AcAg₂BS₄ [I222, No. 23] by PBEsol (remark: without LO-TO splitting) → highest Γ-point phonon frequency 638 cm^-1